Computed values

According to r2SCAN+rVV10, SnInSmBr$_6$ [P312] has a volume of 36.7 Å³/atom.
At the DFT-r2SCAN level, Ag2Zn7 [Cmcm] shows a volume of 14.7 Å³/atom.
At the r2SCAN+rVV10 level, dimorphite (tetraarsenic trisulfide) [Pnma] shows an electrons per atom (filled shells, As 4s) of 1.8, a band centre from the valence band top (filled shells, As 4s) of -9.85 eV, an electrons per atom (filled shells, As 4p) of 3.0, an electrons per atom (filled shells, S 3p) of 4.4 and a band centre from the valence band top (filled shells, S 3p) of -2.86 eV.
According to DFT-r2SCAN, AuPd$_3$Y$_2$Ge$_4$ [P-4m2] has a mean Bader basin volume (Y) of 16.2 Å³, a mean Bader basin volume (Pd) of 20.4 Å³, a mean Bader basin volume (Au) of 22.2 Å³ and a mean Bader basin volume (Ge) of 17.6 Å³.
At the DFT-r2SCAN level, Sn$_2$CoLa$_5$ [Pbam] shows a largest spin moment within a sphere of 0.58 μB and a best other order less best altermagnet of -14 meV per magnetic atom.
According to DFT-r2SCAN, MgPdAs [P4/nmm] has a colour CIELAB (L*) of 53, a colour CIELAB (a*) of 7, a colour CIELAB (b*) of -19 and a colour CIELAB (C*) of 21.
At the GW (G0W0 from r2SCAN) level, Zr$_3$PbO$_8$ [I-42m] shows a calculated band gap of 3.75 eV.
According to DFT-r2SCAN, Pd$_5$Mg$_3$ [Cmmm] (remark: metallic, and in good metals electrons carry most of the heat) has a bulk over shear modulus of 2.82, a longitudinal sound speed of 4.71 km/s, a transverse sound speed of 2.31 km/s, a mean sound speed of 2.60 km/s, a Debye temperature of 311 K and a minimum lattice thermal conductivity of 0.84 W/(m K).
According to DFT-HSE06, Pr$_2$LaK$_3$Te$_6$ [C2/m] (remark: 4f levels left out) has a calculated band gap of 1.99 eV.
At the r2SCAN+U level, CaWBO5 [C2/c] shows a mean spins with what they induce (W) of 1 μB.
According to DFT-r2SCAN, the 57Fe Mössbauer spectrum of Li4Fe5Sb3O16 [Cm] has a mean isomer shift against α-iron of 0.70 mm/s.
At the DFT-r2SCAN level, Ni$_3$CoTi$_8$ [P4/mmm] shows a shear modulus of 68.5 GPa, a Young's modulus of 178 GPa, a Poisson ratio of 0.30, a density of 5.93 g/cm³, a hydrostatic bulk modulus of 149 GPa and a universal anisotropy index of 0.26.
According to r2SCAN+U, Mn2O3F [Cmcm] has a volume of 10.0 Å³/atom.
At the DFT-r2SCAN level, Zr5Ir [C2/m] shows an electrons per atom (filled shells, Zr 4d) of 3.1, a band centre from the Fermi level (filled shells, Zr 4d) of -1.63 eV, an electrons per atom (filled shells, Ir 5d) of 8.0 and a band centre from the Fermi level (filled shells, Ir 5d) of -3.30 eV.
According to r2SCAN+U, Ruddlesden-Popper Co$_2$Sr$_3$O$_7$ has a mean Bader charge (Sr) of 1.61 e, a mean Bader charge (Co) of 1.75 e and a mean Bader charge (O) of -1.19 e.
At the DFT-r2SCAN level, SnZn$_2$Rh$_5$Y$_2$ [P4/mbm] shows a colour CIELAB (L*) of 78, a colour CIELAB (a*) of 1, a colour CIELAB (b*) of 7 and a colour CIELAB (C*) of 7.
At the r2SCAN shifted to the HSE06 gap + SOC level, BiSr$_2$KF$_8$ [I4/mmm] shows a refractive index at 589 nm (across c) of 1.59 and a refractive index at 589 nm (along c) of 1.60.
According to DFT-r2SCAN, Sn$_3$AuSr$_3$ [C2/m] has a resistivity times mean free path along worst axis of 89.4 ×10⁻¹⁶ Ω m².
According to r2SCAN+rVV10, ordered Rb$_{0.5}$K$_{1.5}$NaAs [P3m1] has an electron effective mass of 0.16 m_e.
At the r2SCAN+rVV10 level, ordered K$_{0.75}$Na$_{0.25}$Te [Immm] shows a hole mass (along b) of 0.76 m_e, a hole mass (along a) of 0.83 m_e and a hole mass (along c) of 3.0 m_e.
According to r2SCAN+rVV10, FeCs$_2$Se$_2$ [Ibam] has an electron effective mass of 2.30 m_e.
At the DFT-r2SCAN level, SnZnAg$_6$ [Amm2] shows a mean Bader charge (Ag) of -0.08 e, a mean Bader charge (Zn) of 0.28 e and a mean Bader charge (Sn) of 0.23 e.
According to DFT-r2SCAN, Ru$_4$Sc$_5$Ge [P4/mmm] has a mean interband ε2 from 800 to 2500 nm of 22.
At the r2SCAN+rVV10 level, PbCa$_2$BaCl$_8$ [P2/m] shows a hole mass (at 11° from [10−1]) of 0.78 m_e, a hole mass (at 11° from [101]) of 3.1 m_e and a hole mass (along b) of 3.3 m_e.
At the DFT-r2SCAN level, Al$_2$CuLa$_3$O$_9$ [P-3m1] shows a quadrupole coupling size (Al) of 0.184 MHz and a highest NQR line (Al) of 0.055 MHz.
At the DFT-r2SCAN level, MoU$_3$Na$_4$N$_8$ [R-3m] shows a distance to the next valence band of its spin of 0.01 eV.
According to DFT-r2SCAN, TiV2C2 [R-3m] has a permittivity at 633 nm (ε1) of 1.5 and a permittivity at 633 nm (ε2) of 22.
At the r2SCAN+rVV10 level, C$_{10}$H$_6$CuN$_6$O$_8$ [P-1] shows a shear modulus of 8.9 GPa, a Young's modulus of 23.3 GPa, a Poisson ratio of 0.30, a density of 2.08 g/cm³, a hydrostatic bulk modulus of 16.9 GPa and a universal anisotropy index of 11.
At the DFT-r2SCAN level, Cu$_6$La$_2$P$_3$ [P-62m] shows a plasma frequency of 3.22 eV, a rms Fermi velocity of 3.79 ×10⁵ m/s, a resistivity times mean free path of 19.4 ×10⁻¹⁶ Ω m², a lowest plasma frequency of 3.04 eV, a highest plasma frequency of 3.55 eV and a resistivity times mean free path along best axis of 15.0 ×10⁻¹⁶ Ω m².
According to DFT-r2SCAN, Ga$_7$Ag$_4$Cu [P-3m1] has an interband ε2 (0.5 eV) of 145, an interband ε2 (0.75 eV) of 88, an interband ε2 (1 eV) of 52, an interband ε2 (1.25 eV) of 30, an interband ε2 (1.5 eV) of 24 and an interband ε2 (2 eV) of 21.
According to r2SCAN+rVV10, CuTc2O8 [P-1] has an elastic constant (C44) of 22.7 GPa, an elastic constant (C55) of 15.1 GPa, an elastic constant (C66) of 15.9 GPa, an elastic constant (C14) of 5.4 GPa, an elastic constant (C15) of 0.7 GPa and an elastic constant (C16) of 7.3 GPa.
According to DFT-r2SCAN, ScAgP$_2$O$_7$ [C2] has a field gradient Vzz (Ag) of 11.6 ×10²¹ V/m², a field gradient's asymmetry (Ag) of 0.34, a field gradient Vzz (Sc) of 0.63 ×10²¹ V/m², a field gradient's asymmetry (Sc) of 0.67, a quadrupole coupling size (Sc) of 3.33 MHz and a highest NQR line (Sc) of 0.679 MHz.